Simulation summary

crystal	system	method	remark	¹⁷O quadrupole coupling C_Q (eQV_zz/h) [MHz]
amorphous InGaZnO4	O atom (bonded to 3 In and 1 Ga; 2.78 Å from the defect) at interstitial H (charge +1; as a hydroxyl; nearest metals In at 2.6 Å, In at 2.6 Å, In at 2.8 Å, Ga at 3.3 Å and In at 3.3 Å)	HSE06 on r²SCAN geometries	such values missed their lab check; a learned potential made the glass	2.15